Calculated properties

crystal; space group; functional; mean plasma frequency in r2SCAN [eV]
BaIrSi; P4/nmm; r2SCAN, from the Fermi surface; 3.00